Computed values

## monoclinic hafnium oxide [P21/c], scandium replacing hafnium adjacent to a copper interstitial (Sc_{Hf}–Cu_{i}), charge +1, spin 1/2, about C1 symmetry, nucleus: O with 1 Cu at 1.93 Å and 3 Hf at 2.15 to 2.21 Å, 1.93 Å from the atom with the most spin
PBEsol on HSE06 geometries results
isotropic ¹⁷O hyperfine coupling a: -35.4 MHz
axial ¹⁷O hyperfine coupling b (A∥ = a + 2b): -18.1 MHz
quadrupole coupling eQVzz/h of ¹⁷O: -3.54 MHz
net spin on the atom (in its Voronoi cell): 0.108 electrons